Simulation summary

Al(N(CH3)2)Cl2 on the Al/Co-terminated CoAl(110) surface; rev-vdW-DF2 (remark: this method missed its lab check; some starts fell apart, so it may be short-lived); chemisorption or physisorption energy (negative if bound) -2.32 eV; formation energy relative to Al(s), CH4(g), NH3(g), HCl(g) and H2(g) -2.86 eV
interstitial O in a stack of monoclinic HfO2(010) between Mo(110) electrodes with 5.6 more O per nm², 3.8 Å from the electrode's outer plane at interface 1, in the monoclinic HfO2, 9.4×10¹³ per cm²; HSE06 hybrid DFT (remark: one site in one model; the defect moves or rebonds away from this site; only one void was searched; not checked against measurements); formation energy with the electron reservoir at the electrode Fermi level and O2 molecules as the atomic reservoir -3.70 eV
tetragonal (P42/nmc) HfO2 with Ce on 6.25% of the cation sites, clamped to the polar phase's (001) plane at -3% biaxial strain, in its own lowest orientation, one quasi-random Hf30Ce2O64 cell; r²SCAN+rVV10 (remark: this method missed its lab check); total energy difference with respect to the Pca2_1 ferroelectric film 32.1 meV per formula unit
the gas-phase dissociative electron attachment e⁻ + TaEtCl → TaEt + Cl⁻; r²SCAN-D4//ωB97X-D3(BJ) (remark: not checked against measurements; a ground state's spin is unsure); 0 K thermochemical threshold energy 1.90 eV
amorphous oxide with a metal composition of In:Ga:Zn = 1:3:2, O atom (neighbours Ga at 1.83 Å (which has 4 O), In at 2.16 Å (5 O), In at 2.30 Å (5 O), In at 2.55 Å (4 O); 2.75 Å from the defect) at an O vacancy holding one H (charge -1; as H on metal; the missing O was bonded to 2 In, 1 Ga and 1 Zn; nearest metals Ga at 1.8 Å, In at 1.9 Å, Zn at 2.6 Å, In at 3.0 Å and Ga at 3.6 Å); r2SCAN meta-GGA (remark: not checked against measurements; a learned potential made the glass; it may ionize in a larger cell; metals trap two of the electrons, and in HSE06 such forms are almost never as stable as charge +1; without the cell's charged background, about 0.2 eV higher per unit of positive charge; with the core hole its sign may differ); initial-state O 1s binding energy relative to the average for oxygen in the defect-free film 0.53 eV; defect-induced initial-state shift in the O 1s binding energy of the same atom 0.49 eV
reaction TiCpCl* → Ti(Cp)* + Cl* on Al-terminated Al3Ti(110); r²SCAN+rVV10//rev-vdW-DF2 (remark: the same calculation in rev-vdW-DF2 missed its lab check; may include the slab's own magnetism); E_TS − E_IS, with the adsorbed reactant as initial state 0.21 eV
C at the Σ3(112)[1-10] symmetric tilt GB in fcc Cu, interstitial segregant, 1.6 atoms/nm² of boundary; r²SCAN + Landauer transport (remark: this method missed its lab check on pure metals' clean boundaries; may not be converged); additional specific resistance due to the solute 0.185 fΩ m²; specific resistance 0.290 fΩ m²; 1 − T̄ (T̄ = mean electron transmission probability) 24.6 %; Landauer conductance per unit area 0.8492 ×10¹⁵ S/m²
amorphous Si3N4 with 4.3 NH2 and 4.3 NH per nm², reaction [C2H3O2]* + Mo(PhEt)2 → [C2H3O2]Mo(PhEt)* + PhEt (Mo(PhEt)2 = bis(ethylbenzene)molybdenum) at a full inhibitor layer of acetic acid (bound by AcOH + NH2* → C2H3O2* + NH3; 4.3 per nm²), 1.16 nm² cell; HSE06-D3(BJ)//r²SCAN+rVV10 (remark: not checked against measurements; from a constrained structure, not a true saddle; its edge-sharing tetrahedra may be unusually reactive; one patch of a glass that a learned potential made; the slab has a lower form; the top may be a constrained point on the way into the layer); ΔE‡ relative to the separated reactants 1.65 eV
amorphous HfO2 film surface with an areal OH density of 6.7/nm², bis(cyclopentadienyl)dimethylhafnium adsorbed, 1.19 nm² of surface per supercell; transition-state theory on ωB97M-V//r²SCAN+rVV10 (remark: not checked against measurements; one patch of a glass that a learned potential made); Arrhenius E_des for intact molecular desorption at 250 °C 1.20 eV; log10 of the molecular desorption rate constant in s⁻¹ at 150 °C 3.5; log10 of the molecular desorption rate constant in s⁻¹ at 250 °C 6.2; log10 of the molecular desorption rate constant in s⁻¹ at 350 °C 8.1; log10 of the molecular desorption rate constant in s⁻¹ at 450 °C 9.4
pristine Ru(0001) compared to a-SiO2 with a surface OH density of 4.1 per nm², initial uptake of (2,4-dimethylpentadienyl)(ethylcyclopentadienyl)ruthenium after the inhibitor trimethoxy(propyl)silane (100 Pa; a layer with a one-molecule gap in each cell wherever it stays), precursor partial pressure 10 Pa; transition-state theory on rev-vdW-DF2//r²SCAN+rVV10 (no better than guessing on published processes) (remark: this method missed its lab check on sticking probabilities; first steps on ideal surfaces, not a film's selectivity; one patch of a glass that a learned potential made; the limits are for a further step that takes 1 s or no time; the slab has a lower form; this approach missed its lab check on selectivity; uptake on SiO2 is rough); lower limit of log10 of the uptake-rate ratio Ru(0001)/SiO2 at 150 °C 0.1; upper limit of log10(R_Ru(0001)/R_SiO2) for uptake at 150 °C 9.6
Si0.5Ge0.5(100)-(2×1), with one H on each dimer atom, etch step (*Si)2Si(OH)2 + H2O(g) → (*Si)Si(OH)3 + *SiH (H2O breaking the Si-Si back bond; once the site has reacted with 1 H2O), at the Si that starts bonded to O at 1.64, O at 1.65, Si at 2.36 and Si at 2.36 Å, whose 2.36 Å bond breaks, 1.22 nm² cell; HSE06-D3(BJ)//r²SCAN+rVV10 with a CCSD(T) cluster correction (remark: r2SCAN+rVV10 missed its lab check on barriers; one random arrangement of the alloy); activation energy from the adsorbed state 1.42 eV; saddle-point energy relative to the separated-reactant asymptote 0.94 eV; reverse activation energy 1.87 eV
Co1 Si1 (space group #198), suspended (100)-oriented film, 0.66 nm in thickness,, slab of 12 atomic layers ending in Co/Si on each side, both truncated 1.32 Å above the next Co/Si plane, 300 K, current flow along the in-plane <100> axis of lower conductance; RPBE on rescaled r²SCAN geometries (remark: not checked against measurements; functionals differ widely on its moments); width-normalised Sharvin conductance G_Sh/W 3.50 G₀/nm; Sharvin conductance per unit area 0.405 ×10¹⁵ S/m²; ballistic G/A as a fraction of the bulk value 5.38; (σ/τ)/(σ/τ)_bulk at equal constant τ 6.37; majority-spin fraction of the ballistic conductance 83 %
an O vacancy with added N near the interface of amorphous HfO2 on amorphous In2O3, 5.4 Å into the amorphous HfO2 from interface 1; HSE06 hybrid DFT (remark: one site in one model; this method missed its lab check); 14N isotropic hyperfine interaction at the main spin-bearing atom, charge state +2 29.8 MHz
initially bare Si(100), with buckled dimers (p(2×2)), after adsorbing 16.9 F per nm², removal of one surface atom as SiF3(g), 1.18 nm² cell; rev-vdW-DF2//r²SCAN+rVV10 (remark: not checked against measurements; a rebuilt layer, which a real surface needn't reach; an upper bound); E_rem, lowest value among the sites found, any ligands sourced from the surface 2.66 eV
w-Al0.67Sc0.33N(0001) capacitor (Al(111) electrodes, shorted, V = 0), 8 cation planes thick, ordered alloy with zigzag chains of the rarer cation, fcc Al strained to fit the film, abrupt single-domain model, with 1 N added for each outermost cation at its top interface, polarized toward the top interface; r²SCAN+rVV10 (remark: the same calculation in HSE06 missed its lab check; an electrode reconstructed; a band edge is near the Fermi level in r2SCAN+rVV10, so carriers may spill into the film); electron barrier height for polarization directed away from the interface 0.71 eV; electron barrier height for polarization directed toward the interface 0.04 eV; Φ_p (P pointing away from the interface) 2.45 eV; hole barrier Φ_h at the interface with positive bound polarization charge 3.13 eV
aqueous cleavage of the Si-O bond of SiH(SiH3)2-OH (a cluster model of silicon) by HF with H3O⁺, microsolvated by 3 additional H2O, c(preassociated etchant) = 1 mol/L, associative path; DLPNO-CCSD(T)/CBS//B3LYP-D4 plus ωB97M-V/SMD solvation (remark: this method missed its lab check; the change with temperature is unreliable); log10 of the per-bond transition state theory rate in s⁻¹ at 80 °C with 1 M preformed etchant complex 3.5